Simulation summary

compound & space group & system & theory & remark & result \\
\hline
magnesium aluminate spinel & - & Cl_{i} & r2SCAN with HSE06 band edges & a lower state may be missing; not converged with the cell's size; a charge may not be stable; an unsure finite-size correction; the carriers may be the host's own; the host's gap may be too narrow & (3+/2+) triple donor level above the valence band 0.14 eV; (3+/2+) triple donor level below the conduction band 7.04 eV \\
2H-tungsten diselenide & - & H_{Se} & G0W0 from r2SCAN + r2SCAN+rVV10 relaxation energies & not converged with the cell's size; not checked against measurements & (+/0) donor level above the valence band 0.43 eV; (0/-) acceptor level above the valence band 1.04 eV \\
gallium nitride & - & W_{Ga}, in its lowest form at each charge & r2SCAN meta-GGA & not checked against measurements & (3+/2+) triple donor level above the valence band 1.01 eV; pressure coefficient of the energy separation from the VBM up to the (+3/+2) level -16 meV/GPa; pressure coefficient of EC − ε(+3/+2) 52 meV/GPa \\
c-boron arsenide & - & Ta_{i} & r2SCAN with HSE06 band edges & a lower state may be missing; spin-orbit coupling matters here, and is left out; less sure for a partly filled d or f shell & (+/0) donor level above the valence band 1.01 eV; (+/0) donor level below the conduction band 0.82 eV; (0/-) acceptor level above the valence band 1.52 eV; (0/-) acceptor level below the conduction band 0.31 eV \\
an extra Co atom in amorphous SiO2 & - & mean over cells' lowest sites & HSE06 on r2SCAN geometries & not checked against measurements; a learned potential made the glass; charge or spin leaves the guest in some cells; an electronic state is unsure; inside a band & (3+/2+) triple donor level above the valence band -0.85 eV \\
arsenic atom replacing sulfur in a free-standing 1T-SnS2 monolayer & - & - & r2SCAN+rVV10+SOC & such values missed their lab check & (+/-) transition level above the valence band 0.93 eV; (+/-) transition level below the conduction band 1.03 eV; vacuum-referenced (+1/-1) charge transition level -6.18 eV \\
Cr_Mo+V_Se defect complex in free-standing 2H-MoSe2 single layer & - & - & r2SCAN+rVV10 & such values missed their lab check & (-/2-) double acceptor level above the valence band 2.12 eV; (-/2-) double acceptor level below the conduction band -0.55 eV; vacuum-referenced (-1/-2) charge transition level -3.46 eV \\
vacancy of S beside a vacancy of S across the layer in free-standing monolayer SnS (puckered) & - & - & r2SCAN+rVV10+SOC & an unsure charge correction; such values missed their lab check & (2+/+) double donor level above the valence band 0.34 eV; (2+/+) double donor level below the conduction band 1.45 eV; vacuum-referenced (+2/+1) charge transition level -4.62 eV; (-/2-) double acceptor level above the valence band 1.41 eV; (-/2-) double acceptor level below the conduction band 0.38 eV; vacuum-referenced (-1/-2) charge transition level -3.55 eV \\
interstitial O in amorphous In-Ga-Zn oxide (In:Ga:Zn = 1:2:1) & - & mean over sites & HSE06 hybrid DFT & a learned potential made the glass; not checked against measurements, and a related check on crystals missed & (0/2-) transition level above the valence band 1.60 eV \\
HZO & P2_1 & La_{Hf}, an ordered alloy & HSE06 hybrid DFT & less sure for a partly filled d or f shell; the host's gap may be too narrow; not checked against measurements & (+/-) transition level above the valence band 0.95 eV; (+/-) transition level below the conduction band 4.79 eV \\
monoclinic hafnium oxide & P2_1/c & Te_{O}, on the O site with 3 Hf neighbours at a mean 2.08 Å, net spin 0 μB at charge +2 and 1 μB at charge +1 & r2SCAN meta-GGA & it has rearranged away from the named sites; one charge is never the lowest (negative U); this method missed its lab check & (2+/+) double donor level above the valence band 2.27 eV; (2+/+) double donor level below the conduction band 2.32 eV \\
fluorite calcium fluoride & - & Al_{Ca} & r2SCAN with HSE06 band edges & the host's gap may be too narrow; this method missed its lab check & (+/-) transition level above the valence band 7.96 eV; (+/-) transition level below the conduction band 1.49 eV \\